OH-covered wurtzite ZnO(0001) with 5.6 bridging OH groups per nm², reaction O-H* + SiH3(NiPr2) → O-SiH3* + HNiPr2 (first ligand exchange), 1.08 nm² supercell
functional: rev-vdW-DF2//r²SCAN+rVV10
remark: not checked against measurements; the polar slab has an unscreened field
reaction energy (from the separated reactants to the separated products): -0.14 eV
reaction energy (from the separated reactants to the separated products, at the best site found): -0.89 eV
reaction energy (from the separated reactants to the adsorbed products, before desorption): -1.12 eV
desorption energy of the gaseous product: 0.98 eV

the gas-phase reaction SeCl(NEtMe) → SeCl + NEtMe
functional: PBE0-D3(BJ)
Se-N distance to the leaving ligand in the reactant: 1.780 Å
total Wiberg-Mayer bond order to the leaving ligand: 1.09
relaxed force constant of the bond that breaks: 342 N/m
Bader charge on the leaving ligand in the reactant: -0.27 e
electronic dissociation energy to unrelaxed fragments: 260 kJ/mol

Ru(0001)-p(2×2)-O (θ = 1/4, hcp sites), C atom (in C6H6, which has no bond to the surface; bonded to H and 2 C; one of 6 alike) of reacted Mo(C6H6)2 (split into C6H6Mo (on O and Ru) and C6H6 (with no bond to the surface)), θ = 0.99 nm⁻²
functional: r²SCAN on r²SCAN+rVV10 geometries
remark: other products may be lower; a charge-transfer final state, so the main line may lie higher
Bader charge of C (with the core hole, counting its charge): -1.25 e
adsorbate's gain of Bader electrons with the core hole (which overstates the charge transfer): 0.67

In-Ga-Zn oxide (amorphous, 4:1:1 metal atomic ratio), O atom (bonded to 3 In and 1 Ga at 1.90 to 2.31 Å), pristine, quenched model 4
functional: HSE06 on r²SCAN geometries
remark: such values missed their lab check; a learned potential made the glass
quadrupole coupling C_Q of ¹⁷O: 2.40 MHz

ZrF3(H2O)5⁺ (aq), distorted square antiprismatic, singlet
functional: B3LYP-D4/C-PCM with no outer waters
O-H bond length of the most positive H: 0.972 Å
zero-point energy: 341.3 kJ/mol
coordination number of Zr: 8

amorphous-phase Ga2O3, Ga atom (bonded to 5 O; to 4 O without the defect; 3.97 Å from the defect) at an O vacancy (charge 0; the missing O was bonded to 3 Ga; nearest metals Ga at 1.4 Å, Ga at 1.5 Å, Ga at 2.3 Å, Ga at 3.2 Å and Ga at 3.6 Å)
functional: HSE06 on r²SCAN geometries
remark: such values missed their lab check; a learned potential made the glass
quadrupole coupling C_Q of ⁷¹Ga: -21.1 MHz

gas-phase reaction GeF2 → GeF + F
functional: ωB97M-V//PBE0-D3(BJ)
bond dissociation enthalpy at 298 K: 548.2 kJ/mol
Gibbs energy of reaction at 298 K and 1 bar: 512 kJ/mol
Gibbs energy of reaction at 500 K and 1 bar: 487 kJ/mol
Gibbs energy of reaction at 700 K and 1 bar: 461 kJ/mol

amorphous SiO2 with 4.1 OH per 100 Å² of surface, reaction O-H* + Ru(tmm)(CO)3 → O-Ru(CO)3(tmm·H)* (Ru(tmm)(CO)3 = tricarbonyl(trimethylenemethane)ruthenium) at a full inhibitor layer of trimethoxy(phenyl)silane (bound by SiPh(OMe)3 + H* → SiC8H11O2* + CH4O; 2.1 per nm²), less one molecule per cell,, surface cell area 1.45 nm², p = 10 Pa
functional: transition-state theory on ωB97M-V//r²SCAN+rVV10
remark: not checked against measurements; from a constrained structure, not a true saddle; one patch of a glass that a learned potential made; the product can fall back, so it assumes a further step that takes 1 s; the reference layer relaxed to a lower form; the slab has a lower form; with estimated vibrations
log10 of the net rate per site in s⁻¹, ignoring competing reactions (150 °C): -12.2
log10 of the net rate per site in s⁻¹, ignoring competing reactions (250 °C): -10.2
log10 of the net rate per site in s⁻¹, ignoring competing reactions (350 °C): -9.2

Li in Fm-3m
functional: RPBE
remark: not checked against measurements
squared Drude plasma energy: 43.4 eV²

the gas-phase reaction MoOCl4 → MoCl4 + O
functional: a collision-limit estimate on PBE0-D3(BJ) with Lindemann falloff
remark: not checked against measurements
log10 of an upper bound on the rate constant in s⁻¹ (300 °C, in 100 Pa of N2): -21.8

non-polar orthorhombic (Pbcn) HfO2 with La on 3.12% of the cation sites, Al on 3.12% of the cation sites and compensating vacancies on 1.56% of the O sites, stress-free, one quasi-random Hf30LaAlO63 cell
functional: r²SCAN+rVV10
effective coordination number of O: 2.9
mean bond length of O: 2.076 Å

pristine Mo(110), N atom (bonded to H, N and C, and to Mo of the surface) of intact adsorbed 1,2,4-triazole, θ = 0.89 nm⁻²
functional: RPBE ΔSCF on r²SCAN+rVV10 geometries
remark: its lab check passed, but had no case like this
core-level N 1s binding energy (from the Fermi level, calibrated to one measured line): 400.46 eV

amorphous-phase InGaZnO4, Ga atom (bonded to 5 O; 3.93 Å from the defect) at an O vacancy (charge 0; the missing O was bonded to 2 In and 1 Ga; nearest metals In at 1.4 Å, Ga at 1.7 Å, In at 2.2 Å, Ga at 3.7 Å and Ga at 3.7 Å)
functional: HSE06 on r²SCAN geometries
remark: such values missed their lab check; a learned potential made the glass
quadrupole coupling C_Q of ⁷¹Ga: 15.6 MHz

gallium(III) nitride (GaN), O(N), defects of charge +1 at 1×10²⁰ cm⁻³, no scattering by free electrons or holes, mean over crystal directions
functional: r²SCAN + T-matrix and Boltzmann transport
remark: this method missed its lab check on dopants that give free carriers
lattice thermal conductivity at 300 K (with only the defect's mass change): 240 W/(m K)

AlN(0001), with NH2 on three in four of the top Al atoms and NH3 on the rest, reaction N-H* + Ru(EtCp)(dmpd) → N-Ru(dmpd)* + EtCpH (Ru(EtCp)(dmpd) = (2,4-dimethylpentadienyl)(ethylcyclopentadienyl)ruthenium), 1.00 nm² cell, gas at 10 Pa
functional: transition-state theory on rev-vdW-DF2//r²SCAN+rVV10
remark: this method missed its lab check on sticking probabilities; crowded by its periodic images; the polar slab has an unscreened field; with estimated vibrations
log10 of the rate constant of the reaction from the adsorbed state in s⁻¹ (250 °C): -18.2

HfO2(-111) (monoclinic, hydroxylated, 2.3 terminal OH nm⁻² + 2.3 bridging OH nm⁻²), Hf atom (bonded to 4 F, and to 2 O of the surface) of intact adsorbed HfF4, θ = 0.76 nm⁻²
functional: r²SCAN on r²SCAN+rVV10 geometries
Bader charge of Hf (ground state): 2.74 e
Bader charge of Hf (with the core hole, counting its charge): 2.97 e
adsorbate's gain of Bader electrons with the core hole (which overstates the charge transfer): 0.36

gaseous CHCCHCHCHO
functional: PBE0-D3(BJ)
dipole moment: 3.48 D
HOMO energy: -7.69 eV
theoretical HOMO-LUMO gap: 5.14 eV
zero-point energy: 186.8 kJ/mol
standard entropy at 298 K: 323 J/(mol K)

diffusion of the interstitial H along the Σ13 (510)[001] symmetric tilt grain boundary in diamond-cubic Si, charge -1
functional: r2SCAN
remark: not checked against measurements; no finite-size charge correction
migration barrier (along [001]): 0.67 eV
migration barrier (along [1-50]): 0.64 eV
migration barrier in the easiest direction minus the bulk's: 0.22 eV

gas-phase dissociative ionization e⁻ + SbH2Ph → SbH2 + Ph⁺ + 2 e⁻
functional: PBE0-D3(BJ)//ωB97X-D3(BJ)
remark: not checked against measurements
thermochemical threshold energy at 0 K: 10.99 eV

butanal adsorbed on TiN(111), with a full layer of O in the places of the next N, and H on one O in three, molecularly adsorbed at 1.08 per nm²
functional: rev-vdW-DF2
remark: not checked against measurements; an idealized termination; at best metastable, as a reacted form is lower in r2SCAN+rVV10
adsorption energy (negative if bound): -0.71 eV

Ir thermal ALD on Ir(111) with IrCl(CO)3 as the precursor and HCHO as the co-reactant, doses: 10 Pa for 2 s then 100 Pa for 10 s, with 5 s purges
functional: a mean-field microkinetic model on r²SCAN+rVV10//rev-vdW-DF2 (worse than guessing on published processes)
remark: this model missed its lab check; the model has no sink for the precursor's carbon, so any that stays limits growth
lowest temperature of the ALD window (scanned from 50 to 400 °C): 200 °C

amorphous In-Zn mixed oxide with a molar In-to-Zn ratio of 2:1, In atom (bonded to 6 O; 3.04 Å from the defect) at interstitial H (charge +1; as a hydroxyl; nearest metals Zn at 2.3 Å, In at 2.6 Å, In at 2.7 Å, In at 2.8 Å and In at 2.8 Å)
functional: r2SCAN
remark: such values missed their lab check, which had only other elements; a learned potential made the glass
quadrupole coupling C_Q of ¹¹⁵In: -181 MHz
field-gradient asymmetry η: 0.22

Sb3 Se1 Zr5 in P63/mcm, hexagonal, cell and coordinates from the r²SCAN meta-GGA
functional: HSE06
product ρλ of resistivity and mean free path (constant mean free path, along a): 26.7 ×10⁻¹⁶ Ω m²
product ρλ of resistivity and mean free path (constant mean free path, along c): 14.5 ×10⁻¹⁶ Ω m²
product ρλ of resistivity and mean free path (constant mean free path, from the conductivity's mean over directions): 20.9 ×10⁻¹⁶ Ω m²

gaseous BCl2(OH2), name: aquadichloroboron
functional: B2GP-PLYP-D3(BJ)//ωB97X-D3(BJ)
remark: not checked against measurements
vertical ionization energy: 7.33 eV
adiabatic ionization energy: 5.62 eV
vertical electron affinity: 0.13 eV
adiabatic electron affinity (the anion is in loosely held pieces): 1.54 eV
anion vertical detachment energy (the anion is in loosely held pieces): 2.57 eV